First-principles data

According to HSE06 hybrid DFT, Sr on Hf's site next to Zr on Hf's site in monoclinic HfO2 (P21/c) (charge -1, spin 1/2, about C1 symmetry, nucleus: Hf with 7 O at 2.03 to 2.28 Å, 3.89 Å from the atom with the most spin) has a Voronoi spin population of the atom of 0.006 electrons, a PAW-sphere p spin population of the atom of 0.002 electrons and a N_d↑ − N_d↓ in the atom's PAW sphere of 0.004 electrons.